Computed values

With r2SCAN+rVV10, we obtain for the reaction Hf-O-H* + LaCp3 → Hf-O-La(C5H5)2* + CpH (next cycle's ligand exchange; following O-H* + HfCl4 → O-HfCl3* + HCl and then O-HfCl3* + H2O → O-HfCl2(OH)* + HCl and then O-HfCl2(OH)* + H2O → O-HfCl(OH)2* + HCl and then O-HfCl(OH)2* + H2O → O-Hf(OH)3* + HCl; the grafted Hf is bonded to one O and one OH of the surface) on α-cristobalite SiO$_{2}$(101) with 4.9 single Si-OH groups per nm² (1.63 nm² cell) a Bader partial charge of the reacting oxygen atom at the transition state of -1.25 e, a Bader partial charge of the reacting hydrogen atom at the transition state of 0.38 e and a Bader partial charge of the reacting lanthanum atom at the transition state of 1.93 e.